With HSEsol, we obtain for Mg₂MnHf₃Ir₆ in Immm a calculated band gap of 0.0 eV.
With HSE06 hybrid DFT, we obtain for MgCd3O4 in P-43m (-0.75% uniaxial strain along [110]) a calculated band gap of 1.8 eV.
With HSE06 hybrid DFT, we obtain for ZrSnSe₃Te in P3m1 a calculated band gap of 0.0 eV.
Calculations on Lu₂TaNbO₈ in P2 with EV93 yield a calculated band gap of 3.7 eV.
Calculations on In₂P₂S₂TeSe₅ in P1 with DD-RSH-CAM yield a calculated band gap of 2.6 eV.
With rev-vdW-DF2, we obtain for Ti₂InC in P6₃/mmc (+2.4% biaxial strain in the (10-10) plane) a calculated band gap of 0.0 eV. Experimentally, unstrained Ti2InC (P63/mmc) has a band gap of 0 eV (a metal, no gap).
With r²SCANh, we obtain for Na3BiS4 in I-43m a calculated band gap of 1.8 eV.
With r2SCAN meta-GGA, we obtain for Zr₄CN in Cmmm (+2% biaxial strain in the (010) plane, other dimensions held) a calculated band gap of 0.0 eV.